We ran ωB97M-V/SMD//B3LYP-D4 on the transition state in the aqueous oxidation of the Ge-H bond of Ge(SiH3)3-H (a cluster model of SiGe) by peracetic acid with HF (3 further explicit waters, etchant at 1 mol/L, its parts already together, one-step oxidation; at this point: Ge-O forms, H-O forms, Ge-H breaks and O-O breaks) (remark: probably too high, as this functional overestimates saddles with a long O-O bond) and found that its Wiberg bond index (WBI) for the Ge-H bond to the departing group is 0.68, its q_IAO(central Ge) is -0.09 e, its IAO partial charge of the leaving hydrogen atom is 0.03 e and its Wiberg bond index of the forming Ge–O bond is 0.11.
We ran ωB97M-V/SMD//B3LYP-D4 on the transition state in the aqueous oxidation of the Ge-H bond of GeH2(SiH3)-H (a cluster model of SiGe) by H2O2 with NH3 (3 further explicit waters, etchant at 1 mol/L, its parts already together, one-step oxidation; at this point: Ge-O forms, H-O forms, Ge-H breaks, O-O breaks and H transfer) (remark: probably too high, as this functional overestimates saddles with a long O-O bond) and found that its Wiberg bond index (WBI) for the Ge-H bond to the departing group is 0.61, its q_IAO(central Ge) is 0.25 e, its IAO partial charge of the leaving hydrogen atom is 0.07 e and its Wiberg bond index of the forming Ge–O bond is 0.17.
We ran ωB97M-V/SMD//B3LYP-D4 on the transition state in the aqueous cleavage of the Ge-H bond of GeH3-H by HF with H3O⁺ (3 further explicit waters, etchant at 1 mol/L, its parts already together, direct path with no adduct; at this point: Ge-F forms, Ge-H breaks and 3 H transfers) and found that its Wiberg bond index (WBI) for the Ge-H bond to the departing group is 0.44, its q_IAO(central Ge) is 0.66 e, its IAO partial charge of the leaving hydrogen atom is -0.18 e and its Wiberg bond index of the forming Ge–F bond is 0.26.
We ran ωB97M-V/SMD//B3LYP-D4 on the transition state in the aqueous oxidation of the Ge-H bond of GeH2(GeH3)-H (a cluster model of germanium) by H2O2 with HCl (3 further explicit waters, etchant at 1 mol/L, its parts already together, one-step oxidation; at this point: Ge-O forms, H-O forms, Ge-H breaks and O-O breaks) (remark: probably too high, as this functional overestimates saddles with a long O-O bond) and found that its Wiberg bond index (WBI) for the Ge-H bond to the departing group is 0.70, its q_IAO(central Ge) is 0.34 e, its IAO partial charge of the leaving hydrogen atom is -0.01 e and its Wiberg bond index of the forming Ge–O bond is 0.11.